{"formula": "Ca2SnS3", "sg": "Immm", "xc": "optB86b-vdW", "remark": "doubtful: it includes the strain energy of another functional's geometry", "formation energy [eV per atom]": -1.76}
{"formula": "Zn2HgSeTe2", "sg": "Cm", "xc": "r2SCAN", "formation energy [eV per atom]": -0.49}
{"formula": "SrCa3Pt6Cu2", "sg": "R3m", "xc": "PBEsol", "formation energy [eV per atom]": -0.77}
{"formula": "MgNiP", "sg": "P4/nmm", "xc": "optB86b-vdW", "formation energy [eV per atom]": -0.62}
{"formula": "TlHPbF6", "sg": "P1", "xc": "PBEsol", "formation energy [eV per atom]": -1.84}
{"formula": "LaNbO4", "sg": "P4/nbm", "xc": "TPSS", "remark": "doubtful: it includes the strain energy of another functional's geometry", "formation energy [eV per atom]": -3.16}
{"formula": "LiBrF2", "sg": "R-3m", "xc": "r2SCAN-L", "formation energy [eV per atom]": -1.73}
{"formula": "BaAl2AuZn", "sg": "I4mm", "xc": "PET-MAD-S 1.6 (machine-learned potential)", "formation energy [eV per atom]": -0.49}
{"formula": "SiGe", "sg": "P-6m2", "xc": "PBEsol", "formation energy [eV per atom]": 0.02}
{"formula": "LaYS2", "sg": "R-3m", "xc": "r2SCAN+rVV10", "formation energy [eV per atom]": -2.46}
{"formula": "LuTaP2", "sg": "P63/mmc", "xc": "mBEEF", "formation energy [eV per atom]": -1.10}
{"formula": "La2ZnSn", "sg": "Pmm2", "xc": "PBEsol", "formation energy [eV per atom]": -0.54}